| Crystal | Space group | System | Theory | Remark | Result |
|---|---|---|---|---|---|
| In₄N₂PSb | No. 1 | - | DFT-r2SCAN | - | density of states within about 0.4 eV of the Fermi level 0.177 states/eV per atom |
| Mn₃Al₄ | No. 139 | Re_Mn (8-fold site), 1 in 15 | r2SCAN+rVV10 | - | density of states within about 0.4 eV of the Fermi level 0.482 states/eV per atom; spin polarisation near the Fermi level -23.34 %; net spin moment of the cell 42.74 μB; largest spin moment on one atom 3.492 μB |
| Nb₂FePd | No. 123 | - | DFT-r2SCAN | - | density of states within about 0.4 eV of the Fermi level 0.865 states/eV per atom |
| NbNiSi | P4/nmm | Ge substituting for Si, 1 in 8 | DFT-r2SCAN | - | density of states within about 0.4 eV of the Fermi level 0.667 states/eV per atom |
| C11b Cr2Al | I4/mmm | Ni substituting for Cr, 1 in 18 | SCAN+rVV10 | - | density of states within about 0.4 eV of the Fermi level 0.647 states/eV per atom |
| Ta₂NbIr | No. 131 | neutral V_Ta, 32-atom cell | OFR2 | - | density of states within about 0.4 eV of the Fermi level 0.670 states/eV per atom |
| LaY₄In₅ | No. 123 | Hf_Y (site 1 of 2), 1 in 16 | DFT-PBEsol | - | density of states within about 0.4 eV of the Fermi level 0.630 states/eV per atom |
| Nb₂PtSi₂ | No. 12 | - | OFR2 | doubtful: the average over energy may be far from the value at the Fermi level itself, and can even change the other way | density of states within about 0.4 eV of the Fermi level 0.405 states/eV per atom |